Simulation summary

tetragonal VTaK2O6 [P4/mmm, no. 123]; DFT (PBEsol); volume per atom: 11.9 Å^3/atom
CaMnFeP2 [I-4m2], -1% biaxial strain in the (001) plane; PET-OMat-S (machine-learned potential); volume per atom: 14.5 Å^3/atom
cubic Al3GaN4 [P-43m, no. 215]; DFT (PBEsol); volume per atom: 10.8 Å^3/atom
BaSnHf2O6 [P4/mmm], at 5 GPa; DFT-LDA; volume per atom: 13.4 Å^3/atom